r2SCAN+U+rVV10 run on Co(OH)2 in C2/m finished: energy of formation = -1.14 eV/atom; vs measured: Co(OH)2 (β, P-3m1): formation enthalpy -544.7 kJ/mol, or -1.1291 eV/atom (298 K, oxide melt solution calorimetry)
r2SCAN run on orthorhombic Ag3Au4La2 in No. 69 finished: energy of formation = -0.53 eV/atom
r2SCAN run on hexagonal IrZn3 in No. 194 finished: energy of formation = -0.23 eV/atom
r2SCAN run on tetragonal MgO10Pa4 in No. 87 finished: energy of formation = -3.75 eV/atom